Calculated properties

compound & system & theory & Wiberg bond order between the central Zr and the leaving O & IAO net charge q(Zr) of the central atom [e] & leaving O atom charge (IAO) [e] \\
\hline
transition state for aqueous cleavage of the Zr-O bond in the Zr(OH)$_{3}$-OZr(OH)$_{3}$ cluster model of ZrO$_{2}$ by OH⁻ & 2 further explicit waters, etchant at 1 mol/L, hydrolysis; at this point: Zr-O breaks & ωB97M-V/SMD//B3LYP-D4 & 0.06 & 1.74 & -0.89 \\